DFT results

LaPd4Zn in Cmmm
functional: PET-OMat-S (machine-learned potential)
cell volume per atom: 19 Å³/atom

ZrVRu2 in P4/mmm
functional: PBEsol
cell volume per atom: 15 Å³/atom

Au2AgZn in Fm-3m, P = 16 GPa
functional: r2SCAN
cell volume per atom: 15 Å³/atom

CdIn5 in P4/mmm
functional: HSE06
cell volume per atom: 26 Å³/atom